Simulation summary

Formula	Case	Theory	Remark	Result
otherwise H-terminated Si(001)-2×1	band of the Ge-Si stretch of SiH3 bonded to Ge (mixed with the motion of the slab's own bonds; one mode per cell) at the reacting site after the step SiH3Cl(g) → SiH3* + Cl* (at neighbouring atoms of two dimers in one row (bare Ge and bare Ge)), in-plane cell area of 2.4 nm²	DFT (PBEsol)	not checked against measurements; the product may have lower forms; rough, from few k-points	infrared intensity per cell, sum of the two in-plane polarizations 0.8 km/mol
amorphous SiO$_{2}$ with a surface OH density of 4.1 nm⁻²	band of the O-H stretch of hydrogen-bonded OH bonded to Si (the higher in wavenumber of 2 such; one mode per cell) at the reacting site before the step O-H* + Hf(NEtMe)4 → O-Hf(NEtMe)3* + HNEtMe, in-plane cell area of 1.5 nm²	r²SCAN+rVV10	not checked against measurements; one small patch, and a learned potential made the glass	out-of-plane IR intensity per cell 12 km/mol